Simulation summary

At the PBE level, the (11-20) rhombohedral C1 Ge1 Si2 surface (space group R3m, #160) (6.9 Å thick) shows a mean distance to the closest neighbouring atom of 2.014 Å, a geometric slab thickness excluding atomic radii of 6.818 Å and a minimum distance between any two atoms of 1.844 Å.
At the PBE0@PBE level, rhombohedral Li1 Na1 Nb2 O6 (space group R3, #146) shows a calculated largest energy gap near the Fermi level of 5.797 eV and a calculated energy of the lowest unoccupied state relative to the highest occupied state of 5.797 eV.
At the PBE+D3(BJ) level, a sheet of Janus PtSSe (space group P3m1) (3 layers) (remark: doubtful) shows a density of states N(E) averaged over approximately E_F ± 0.2 eV of 0.149 states/eV per atom.
According to vdW-DF2, the (11-20) rhombohedral Cr1 Cu1 Se2 surface (space group R3m, #160) (7.4 Å thick) (remark: doubtful: it includes the strain energy of another functional's geometry) has an E_surf of 0.5 J/m².